First-principles data

With PBEsol, we obtain for magnesium cadmium zinc sulfide (MgCdZnS3) (space group #156) (biaxial ε_∥ = -1.2%, (0001) plane) a theoretical E_g^dir of 1.664 eV.
Calculations on the Ba-Zn-Ag-Ga compound BaZn2AgGa (space group #107) with PBEsol yield a transverse elastic wave velocity in the polycrystal of 1.399 km/s and a θ_D^el of 168.6 K.
Calculations on the Co-Ir-Ni-Cu compound CoIrNi2Cu8 (space group #139) with SevenNet-l3i5 (machine-learned potential) yield a bulk modulus B_0 of 165 GPa.
With r2SCANh+SOC, we obtain for Hg2Zn5S5Te2 (space group #160) a theoretical band gap E_g of 0.42 eV.
Calculations on CaPbTi2O6 (space group Pmm2) with PBEsol yield a shear modulus (VRH average) of 38.84 GPa, an E_Hill of 98.59 GPa, a Poisson's ratio (Voigt–Reuss–Hill average) of 0.269, a longitudinal acoustic velocity (polycrystalline average) of 4.622 km/s and a transverse elastic wave velocity in the polycrystal of 2.597 km/s.
With r2SCAN, we obtain for NaCd2InSe2S2 (space group #42) a conduction-band effective mass of 0.18 m_0.
With B3LYP, we obtain for K3F2Cl (space group #164) a theoretical band gap E_g of 6.36 eV.
With PBEsol, we obtain for ZrTa3B4 (space group Pmm2) a θ_D^el of 591.1 K.
Calculations on AsS2 (space group #12) with rVV10 yield a lowest zone-center optical phonon frequency (negative if imaginary) of -100.5 1/cm.
Calculations on cesium potassium beryllium arsenide (Cs2K2BeAs2) (space group #166) with PBEsol yield a hole conductivity effective mass (directional harmonic mean) of 1.398 m_0, a shear modulus (VRH average) of 5.07 GPa, an E_Hill of 13.70 GPa, an elastic tensor component C11 of 25.40 GPa and an elastic tensor component C12 of 10.16 GPa.
With PBEsol, we obtain for VS2 (vanadium disulfide) (space group #160) a density of electronic states g(E) within roughly 0.2 eV on either side of the Fermi level of 0.713 states/eV per atom, an average v_F of 1.975 10⁵ m/s, a spin polarization near the Fermi level of -28.17 % and a largest single-site spin moment (m_max) of 0.507 μB.
Calculations on ordered Cs0.5Rb0.5SnF3 (space group #6) (cell parameters taken from CsRbGe2F6) with r2SCAN (remark: without LO-TO splitting) yield a maximum zone-center phonon frequency (no LO-TO splitting) of 513 1/cm.